Computed values

Calculations on a fluorine dopant on an oxygen site in FrAsTeO6 (#149) (1 out of 18) with hybrid DFT (HSE06) yield a calculated maximum gap around the Fermi energy of 1.843 eV, a calculated energy gap between occupied and unoccupied states of 1.527 eV, a total magnetic moment per cell of 1 Bohr magnetons and a largest on-site spin moment of 0.195 Bohr magnetons.
With r²SCAN+D3(BJ), we obtain for P substituting for O (site 2 of 3) in GeS2O8 (C2/m) (1 in 24) (remark: doubtful) a cell length a of 9.236 Å and a unit-cell edge length b of 7.233 Å.
With hybrid DFT (HSE06), we obtain for a neutral gallium antisite on the antimony site in In2GaAsSb2 (#119) (30-atom supercell) a calculated energy gap between occupied and unoccupied states of 0.000 eV.
With HSE12s, we obtain for a (10-11)-oriented slab of CoNi2Al2 (thickness t ≈ 9 Å (ordered-cell indices)) a total magnetic moment per atom of 0.69 Bohr magnetons per atom.
Calculations on a neutral vacancy on the antimony sublattice (site 3 of 7) in In3Ga4Sb7 (#1) (28-atom supercell, elemental reference states) with DFT (r2SCAN) (remark: doubtful: it includes the strain energy of another functional's geometry) yield an E_form of 2.43 eV.
Calculations on Pt4Ni (I4/m) with BEEF-vdW yield a DOS near EF (about ±0.2 eV) of 1.690 states/eV per atom, a spin polarization around the Fermi energy of -27.47 % and a largest on-site spin moment of 0.742 Bohr magnetons.
Calculations on Ag2MnCr2S6 (C2/m) with WC (remark: doubtful: the gap is so narrow that the bands may be inverted) yield an electron band mass of 0.56 m_0.
Calculations on the (1 0 0) Sn2SiGe3 surface (#119) (8.4 Å film with H-terminated surfaces) with DFT-LDA yield an electron affinity (EA) of 3.94 eV.
With DFT (r2SCAN), we obtain for GaSc2N3 (#44) an electron band mass of 0.72 m_0.
Measurements on GeO2 (amorphous) find an optical gap of 5.6 eV (absorption edge, fused glass). With r²SCAN+D3(BJ), we obtain for germanium dioxide (#33) a calculated maximum gap around the Fermi energy of 4.429 eV and a calculated energy gap between occupied and unoccupied states of 4.429 eV.
With optB88-vdW, we obtain for a neutral Rh vacancy in V6RhGa (Pm-3) (32-atom cell) a DOS near EF (about ±0.4 eV) of 1.219 states/eV per atom.
Calculations on the (0 0 1) MnP-type nickel monosilicide surface (film thickness 5.5 Å) with DFT (PBEsol) yield a DOS near EF (about ±0.2 eV) of 0.578 states/eV per atom.